ScAu2 (I4/mmm, #139) / r²SCAN / EFG V_zz (Sc): -0.13 ×10²¹ V/m² / EFG asymmetry parameter η at the Sc site: 0.00 / size of the Sc NMR quadrupolar coupling C_Q: 0.674 MHz / highest ν_NQR(Sc): 0.144 MHz
K2NiF4-type rubidium tetrachlorocadmate / r²SCAN+rVV10 / K_0: 25 GPa
BaCoPuS3 (Cmcm, #63) / r²SCAN / magnetization M: 0.50 μ_B/atom
Y5Pt2In4 (Pbam, #55) / r²SCAN / orbital-resolved DOS at E_F for Y 4d (eV⁻¹ per Y atom): 0.71 / orbital-resolved DOS at E_F for Pt 5d (eV⁻¹ per Pt atom): 0.13 / orbital-resolved DOS at E_F for In 5s (eV⁻¹ per In atom): 0.028 / orbital-resolved DOS at E_F for In 5p (eV⁻¹ per In atom): 0.34
nickel pyroarsenate (P1, #1) / HSE / maximum absolute local magnetic moment on Ni (atomic-sphere integration): 1.74 Bohr magnetons
Li4Ag3CaF12 (Im-3, #204) / r²SCAN / formation energy from the elements: -2.50 eV per atom
CaGaAs (Pnma, #62) / r²SCAN / average Bader volume per Ca atom: 14.5 Å^3 / average Bader volume per Ga atom: 20.7 Å^3 / average Bader volume per As atom: 35.0 Å^3
CsPa2S5 (Immm, #71) / r²SCAN+rVV10 / local magnetic moment on Pa: 0.46 Bohr magnetons